First-principles data

[r²SCAN+rVV10] a-GaGeTe (atomic ratio Ga:Ge:Te = 18:21:61) (remark: a learned potential made the glass): mass per unit volume = 5.323 g/cm3, Young's modulus = 24.1 GPa, mean coordination number (MCN) = 2.98, average bond length = 2.679 angstrom, ΔEf = -0.101 eV per atom
[r²SCAN+rVV10] amorphous Si65Sr35 oxide (remark: a learned potential made the glass): mass per unit volume = 3.221 g/cm3, Young's modulus = 60.5 GPa, avg. CN of cations = 4.99, average bond length = 2.091 angstrom, ΔEf = -3.13 eV per atom
[r²SCAN+rVV10] amorphous Si53Al47 oxynitride with 37% N (remark: a learned potential made the glass): mass per unit volume = 2.935 g/cm3, Young's modulus = 162 GPa, avg. CN of cations = 4.19, average bond length = 1.763 angstrom, ΔEf = -2.30 eV per atom
[r²SCAN+rVV10] a-Hf₁₈.₅Ba₁₅.₄Ti₄.₆O₆₁.₅ (remark: a learned potential made the glass): mass per unit volume = 6.860 g/cm3, Young's modulus = 77.2 GPa, avg. CN of cations = 6.38, average bond length = 2.392 angstrom, ΔEf = -3.52 eV per atom
[r²SCAN+rVV10] a-Al₂₉.₄Mg₁₀.₁Y₂.₅O₅₈ (remark: a learned potential made the glass): mass per unit volume = 3.237 g/cm3, Young's modulus = 145 GPa, avg. CN of cations = 4.74, average bond length = 1.906 angstrom, ΔEf = -3.21 eV per atom
[r²SCAN+rVV10] a-GeSbSe (atomic ratio Ge:Sb:Se = 13:53:34) (remark: a learned potential made the glass): mass per unit volume = 5.548 g/cm3, Young's modulus = 27.7 GPa, mean coordination number (MCN) = 2.92, average bond length = 2.713 angstrom, ΔEf = -0.0289 eV per atom
[r²SCAN+rVV10] a-Zr₂₀.₄Y₇.₃Ti₆.₉O₆₅.₅ (remark: a learned potential made the glass): mass per unit volume = 5.212 g/cm3, Young's modulus = 132 GPa, avg. CN of cations = 6.45, average bond length = 2.143 angstrom, ΔEf = -3.65 eV per atom
[r²SCAN+rVV10] a-InGeTeSe (atomic ratio In:Ge:Te:Se = 13:31:33:23) (remark: a learned potential made the glass): mass per unit volume = 5.340 g/cm3, Young's modulus = 27.7 GPa, mean coordination number (MCN) = 3.07, average bond length = 2.679 angstrom, ΔEf = -0.158 eV per atom
[r²SCAN+rVV10] amorphous La50Hf27Ta23 oxide (remark: a learned potential made the glass): mass per unit volume = 7.362 g/cm3, Young's modulus = 99.7 GPa, avg. CN of cations = 6.54, average bond length = 2.290 angstrom, ΔEf = -3.61 eV per atom
[r²SCAN+rVV10] a-La–Y–Sr–O–N (23.3 at.% La, 15.5 at.% Y, 4.3 at.% Sr, 45.5 at.% O and 11.4 at.% N) (remark: a learned potential made the glass): mass per unit volume = 5.617 g/cm3, Young's modulus = 76.2 GPa, avg. CN of cations = 5.63, average bond length = 2.406 angstrom, ΔEf = -3.14 eV per atom
[r²SCAN+rVV10] a-Al₇.₃Si₃.₅Te₂₃.₈O₆₅.₅ (remark: a learned potential made the glass): mass per unit volume = 4.828 g/cm3, Young's modulus = 56.4 GPa, avg. CN of cations = 3.99, average bond length = 1.871 angstrom, ΔEf = -1.68 eV per atom
[DFT (r2SCAN)] CoNbHfSi metallic glass (atomic ratio Co:Nb:Hf:Si = 65:20:10:5) (remark: a learned potential made the glass): mass per unit volume = 9.595 g/cm3, mean coordination number (MCN) = 12.4, average bond length = 2.658 angstrom, ΔEf = -0.0484 eV per atom
[r²SCAN+rVV10] a-La₂₉.₇Y₇.₃Ba₃.₇O₅₉.₃ (remark: a learned potential made the glass): mass per unit volume = 5.914 g/cm3, Young's modulus = 72.7 GPa, avg. CN of cations = 6.10, average bond length = 2.446 angstrom, ΔEf = -3.59 eV per atom
[r²SCAN+rVV10] a-Al₂₁.₉Hf₁₁.₃Ta₃.₃O₆₃.₆ (remark: a learned potential made the glass): mass per unit volume = 6.056 g/cm3, Young's modulus = 148 GPa, avg. CN of cations = 5.31, average bond length = 1.941 angstrom, ΔEf = -3.36 eV per atom
[r²SCAN+rVV10] a-Ti₂₈.₄Ta₄.₂O₆₇.₄ (remark: a learned potential made the glass): mass per unit volume = 4.601 g/cm3, Young's modulus = 120 GPa, avg. CN of cations = 5.68, average bond length = 1.944 angstrom, ΔEf = -3.25 eV per atom
[DFT (r2SCAN)] FeCoP metallic glass (atomic ratio Fe:Co:P = 64:16:20) (remark: a learned potential made the glass): mass per unit volume = 7.301 g/cm3, mean coordination number (MCN) = 12.3, average bond length = 2.549 angstrom, ΔEf = -0.121 eV per atom
[r²SCAN+rVV10] a-Hf₁₅.₅La₁₁.₁Al₁₀.₃O₆₃.₁ (remark: a learned potential made the glass): mass per unit volume = 6.784 g/cm3, Young's modulus = 111 GPa, avg. CN of cations = 5.94, average bond length = 2.181 angstrom, ΔEf = -3.62 eV per atom
[a learned potential] a-SbTe (atomic ratio Sb:Te = 17:83): density (d) = 6.062 g/cm3, atomic number density = 28.84 atoms/nm³, average CN = 3.016
[r²SCAN+rVV10] amorphous Zn43Sn37In20 oxide (remark: a learned potential made the glass): mass per unit volume = 6.395 g/cm3, Young's modulus = 113 GPa, avg. CN of cations = 5.24, average bond length = 2.064 angstrom, ΔEf = -1.71 eV per atom
[r²SCAN+rVV10] a-InGeTe (atomic ratio In:Ge:Te = 13:7:80) (remark: a learned potential made the glass): mass per unit volume = 5.695 g/cm3, Young's modulus = 21.1 GPa, mean coordination number (MCN) = 2.74, average bond length = 2.825 angstrom, ΔEf = -0.0322 eV per atom
[r²SCAN+rVV10] a-Si–Ba–O–N (34.8 at.% Si, 3 at.% Ba, 41 at.% O and 21.1 at.% N) (remark: a learned potential made the glass): mass per unit volume = 2.836 g/cm3, Young's modulus = 102 GPa, avg. CN of cations = 4.24, average bond length = 1.846 angstrom, ΔEf = -2.27 eV per atom
[DFT (r2SCAN)] FeTaSiP metallic glass (atomic ratio Fe:Ta:Si:P = 67:8:10:15) (remark: a learned potential made the glass): mass per unit volume = 8.033 g/cm3, mean coordination number (MCN) = 12.1, average bond length = 2.587 angstrom, ΔEf = -0.151 eV per atom
[r²SCAN+rVV10] a-Si₂₄.₈Ba₁₂.₈O₆₂.₄ (remark: a learned potential made the glass): mass per unit volume = 3.670 g/cm3, Young's modulus = 56.1 GPa, avg. CN of cations = 5.22, average bond length = 2.206 angstrom, ΔEf = -3.14 eV per atom
[r²SCAN+rVV10] a-Al–Ba–Hf–O–N (23.3 at.% Al, 17.8 at.% Ba, 4.6 at.% Hf, 39.1 at.% O and 15.2 at.% N) (remark: a learned potential made the glass): mass per unit volume = 4.797 g/cm3, Young's modulus = 75.5 GPa, avg. CN of cations = 5.03, average bond length = 2.327 angstrom, ΔEf = -2.65 eV per atom